Simulation summary

Task: estimate the PBEsol result for layered hexagonal (held flat) GaN with Be on 8.33% of the cation sites and Si on 8.33% of the cation sites (stress-free, one quasi-random Ga40Be4Si4N48 cell) (remark: not checked against measurements).
Answer: unit-cell parameter a 3.243 Å and lattice constant c 4.711 Å

Q: What does PBEsol give for anatase TiO2 with 1 In for Ti and 1 Ta for Ti in 16 formula units (lowest arrangement found, stress-free, space group Pm, the ideal anatase cell's axes a ≤ b) (remark: not checked against measurements)?
A: The cell parameter a is 3.785 Å, the unit cell parameter b is 3.795 Å, the lattice parameter c is 9.722 Å, the V_cell/Z is 34.91 Å³ and the largest deviation of α, β or γ from 90° is 0.1 °.